Computed values

Q: What does G0W0@ωB97X-D3(BJ)//ωB97X-D3(BJ) give for gaseous BEt2 (name: diethylboron) (remark: not checked against measurements)?
A: The binding energy of occupied level 1 counted down from the HOMO, degenerate levels counted once is 7.3 eV, the binding energy of occupied level 2 counted down from the HOMO, degenerate levels counted once is 11.2 eV, the binding energy of occupied level 3 counted down from the HOMO, degenerate levels counted once is 12.5 eV, the binding energy of occupied level 4 counted down from the HOMO, degenerate levels counted once is 12.8 eV, the binding energy of occupied level 5 counted down from the HOMO, degenerate levels counted once is 13.0 eV and the binding energy of occupied level 6 counted down from the HOMO, degenerate levels counted once is 13.8 eV.